| compound | case | method | remark | result |
|---|---|---|---|---|
| OH-terminated α-cristobalite SiO2(101) with 4.9 OH nm⁻² as single silanols | reaction O-SnMe3* + H2O → O-SnMe2(OH)* + CH4 (co-reactant's ligand exchange; following O-H* + SnMe4 → O-SnMe3* + CH4; the grafted Sn is bonded to one O of the surface), computational cell spanning 1.63 nm^2 | r2SCAN+rVV10 | this method missed its lab check on barriers | E(TS) − E(adsorbed reactants) 1.55 eV; energy of the transition state with respect to the infinitely separated reactants 0.76 eV; reverse activation barrier E_a,r with respect to the adsorbed products 1.81 eV |
| bare monoclinic HfO2(-111) | ligand transfer O* + BBr3 → O-BBr2* + Br*, which hands Br to a top Hf atom (originally bonded to 6 O), 1.31 nm² cell | r2SCAN+rVV10 | not checked against measurements; a higher saddle may lie on the way | forward activation barrier starting from the adsorbed reactant 0.27 eV |
| clean (-111)-oriented slab of monoclinic ZrO2 | etch step *ZrF + HF(g) → *ZrF-F + H (on 1 O), where F is shared with Zr (HF splitting its H-F bond; once the site has reacted with 1 HF), in-plane supercell area: 1.33 nm2 | rev-vdW-DF2//r2SCAN+rVV10 | not checked against measurements; a higher saddle may lie on the way; the saddle covers only a later part of the step | transition-state energy relative to the initial state of the path 0.09 eV; E_TS relative to the separated reactants -1.24 eV; effective activation energy E_a,eff (largest uphill climb from any state to a later one) 0.09 eV |
| Si(110) with all other surface sites terminated by H | reaction AsH2* + H* → AsH* + H2(g) (elimination from an adsorbed fragment; the group's H leaves with the other site's H) at two bonded surface atoms (Ge-AsH2 and Ge-H), computational cell spanning 1.25 nm^2 | rev-vdW-DF2//r2SCAN+rVV10 | not checked against measurements; its electronic state is in doubt | barrier height ΔE‡ 1.56 eV; overall kinetic barrier (largest E_later − E_earlier over all pairs of states, counting desorption) 1.70 eV |
| amorphous-phase La2Hf2O7 | reaction La-O + H2O → La-OH + H-O of one molecule with one La-O bond, bond with the minimum transition-state energy among those sampled | PBE0-D3(BJ) on r2SCAN+rVV10 geometries | barely checked against measurements; a learned potential made the glass; probably about 0.2 eV too low, to judge by coupled cluster on molecules; the search is unsure in glasses with a metal; the attacked bond doesn't fully break | reaction barrier measured from the molecule's most stable state beside the bond 0.10 eV |
| bixbyite-structure In2O3(111) fluorinated to 3.4 F per nm² | ligand transfer F* + SiHCl(CH3)2 → Cl* + SiHF(CH3)2, which hands Cl to a top In atom (originally bonded to 3 O and 3 F), in-plane supercell area: 1.78 nm2 | ωB97M-V//r2SCAN+rVV10 | r2SCAN+rVV10 missed its lab check on barriers; the reagent may bind far more strongly at the surface's O | forward activation barrier starting from the adsorbed reactant 0.80 eV; overall barrier height with desorption, max(E_j − E_i) for state j after state i 0.80 eV |
| β-Si3N4(0001) with 6.0 NH2 and 6.0 NH per nm² | reaction N-H* + Ti(C5Me5)(OMe)3 → N-Ti(C5Me5)(OMe)2* + MeOH (first ligand exchange), 1.50 nm² cell | rev-vdW-DF2//r2SCAN+rVV10 | r2SCAN+rVV10 missed its lab check on barriers | E(TS) − E(adsorbed reactants) 1.40 eV; energy of the transition state with respect to the infinitely separated reactants 0.59 eV; reverse activation barrier E_a,r with respect to the adsorbed products 0.82 eV; overall kinetic barrier (largest E_later − E_earlier over all pairs of states, counting desorption) 1.40 eV |
| clean GaAs(110) surface | etch step (*AsCl)(*Cl)GaCl2 → the surface without it + GaCl3(g) (GaCl3 leaving; once the site has reacted with 3 Cl2), lateral cell size: 1.35 nm² | r2SCAN+rVV10 | not checked against measurements; no saddle was found | kinetic barrier 1.10 eV; overall barrier height (greatest energy of any state above any preceding one, desorption steps included) 1.10 eV |